At the SCAN level, Ga4In4N7As [Pm, no. 6] shows an electronic density of states near the Fermi level (within about 0.4 eV) of 0.056 states/eV per atom.
At the LDA level, a neutral Pt vacancy (site 2 of 3) in ZrPt3S2Se6 [P3m1] (36-atom cell) shows an electronic density of states near the Fermi level (within about 0.4 eV) of 0.367 states/eV per atom.
At the r2SCAN level, PtRh [I4_1/amd, no. 141] shows a lattice parameter a of 3.867 Å, a length of lattice vector c of 7.756 Å, a crystal density of 17.06 g/cm3, a mean nearest-neighbour (NN) spacing of 2.735 Å and a shortest interatomic distance of 2.735 Å.
At the r2SCAN level, InAuZr(11-20) surface [P6_3/mmc, no. 194] (4.8 Å slab) shows an electronic density of states near the Fermi level (within about 0.2 eV) of 1.045 states/eV per atom.
At the PET-MAD-S 1.6 (machine-learned potential) level, SrIrSi [P4/nmm] (remark: doubtful: it relaxed to a cell whose proportions differ from the given one's by over 8%) shows a V/N of 22.9 Å3/atom.
According to HSE06, BiScK2Te4 [P2/m, no. 10] has a theoretical largest eigenvalue gap in the neighborhood of the Fermi level of 2.101 eV and a theoretical energy of the lowest unoccupied state relative to the highest occupied state of 2.101 eV.
At the r²SCAN+rVV10 level, MgVRu2 [P4/mmm] (remark: doubtful: it includes the strain energy of another functional's geometry) shows an E_f of -0.25 eV atom⁻¹.
At the PBEsol level, a neutral vacant Al site (site 2 of 3) in Al5GaNi6 [Cmmm, no. 65] (36-atom cell, chemical potentials of the pure elements) shows a formation energy of 2.59 eV.
At the TM level, the (010) surface of Nb2Mo3Si10 [Fmmm] (8.0 Å film) (remark: doubtful: it includes the strain energy of another functional's geometry) shows a specific surface energy of 2.51 J m⁻².
According to PBEsol, AlSc2Y2N5(110) surface [C2/m, no. 12] (12.1 Å slab) has a specific surface energy of 2.22 J m⁻².
According to r2SCAN, a Ti substitutional on Nb in Nb2HfC3 [P-3m1, no. 164] (1/8 substitution) has a substitution energy E_sub of -0.76 eV.
According to r²SCAN+SOC, Ti3Nb2Ru5 [P4/mmm] (remark: doubtful: it includes the strain energy of another functional's geometry) has an E_f of -0.61 eV atom⁻¹.
According to PBEsol, alpha-TeO2(100) surface [P4_12_12, no. 92] (9.7 Å slab) has an electron affinity χ of 3.00 eV.
According to PET-MAD-S 1.6 (machine-learned potential), CdPb4S3Se2 [I4mm, no. 107] (remark: without LO-TO splitting) has a highest optical phonon frequency at Γ of 223 cm-1.
According to MACE-MPA-0 (machine-learned potential), a Ge substitutional on Cu (site 1 of 2) in luzonite Cu3AsS4 (1/12 substitution) has a substitution energy E_sub of 0.51 eV.
At the WC level, a neutral vacant N site (next to 6 Sc) in Sc2YN3 [P-3m1, no. 164] (24-atom simulation cell) shows an electronic density of states near the Fermi level (within about 0.4 eV) of 0.177 states/eV per atom.
At the r2SCAN level, neutral As on the Se site in BiLa4As2Se [P2/m, no. 10] (32-atom cell, chemical potentials of the pure elements) shows a formation energy of 1.00 eV.
According to r2SCAN, I substituting for Te (site 1 of 3) in Mo2V2S5Te3 [P3m1] (1 in 9) has an electronic density of states near the Fermi level (within about 0.4 eV) of 0.353 states/eV per atom, a degree of spin polarisation around E_F of 0.51 %, a net spin magnetic moment per cell of 6.254 μB and a largest on-site spin moment of 1.205 μB.
According to r2SCAN, the (001) surface of V3CrMn [Cmcm] (4.0 Å film) has an electron work function of 4.69 eV.
At the r2SCAN level, Al3CuY3Ge2(10-10) surface [P-62m, no. 189] (12.0 Å slab) (remark: doubtful: it includes the strain energy of another functional's geometry) shows a specific surface energy of 1.16 J m⁻².
According to PBEsol, an As substitutional on Sb (site 6 of 8) in ordered In0.25Ga0.375Al0.375Sb [P1, no. 1] (1/16 substitution) has a substitution energy E_sub of -0.18 eV.
At the r²SCAN+SOC level, AlGaZn2Ca(100) surface [I-4m2, no. 119] (8.1 Å slab) (remark: doubtful: it includes the strain energy of another functional's geometry) shows a specific surface energy of 1.07 J m⁻².
According to PBEsol, Ba2In2AsP [Pmn21] has an electronic density of states near the Fermi level (within about 0.4 eV) of 0.219 states/eV per atom and a formation energy referenced to the Pnma phases of BaInP and BaInAs of 1.985 meV atom⁻¹.
At the r2SCAN level, Mg6Zn3HgS2Te8 [Cm] shows a V/N of 30.2 Å3/atom.